First-principles data

Calculations on Se at the O position in Zn2BiSbO6 [R-3] (sublattice concentration 1/18) with vdW-DF2 (remark: doubtful: it includes the strain energy of another functional's geometry) yield an energy of substitution of 2.89 eV.
Calculations on As substituting for Te in CaLaCuSe2Te [Cmcm] (1 in 6) with HSE (remark: doubtful: it includes the strain energy of another functional's geometry) yield an energy of substitution of 1.69 eV.
Calculations on Lu at the Sc position in Sc2HfIn [P4/mmm] (sublattice concentration 1/16) with r²SCAN yield an energy of substitution of 0.13 eV.
With PET-OMat-S+D3(BJ) (machine-learned potential), we obtain for Ge substituting for Ga (4-fold site) in KGa3 [F222] (1 in 18) an energy of substitution of 0.17 eV.